First-principles data

We ran HSE06 hybrid DFT on In6N2P2SbAs (P1) and found that its ΔE_f is 0.0 eV per atom.

When YSeCl (F-43m) is calculated with r2SCAN meta-GGA, the ΔE_f is -2.3 eV per atom.

When Sc2AgAl (P4/mmm) is calculated with LAK (remark: doubtful: it includes the strain energy of another functional's geometry), the ΔE_f is -0.3 eV per atom.

When AuCu6Zn (P4/mmm) is calculated with HSE06 hybrid DFT (remark: doubtful: it includes the strain energy of another functional's geometry), the ΔE_f is -0.1 eV per atom.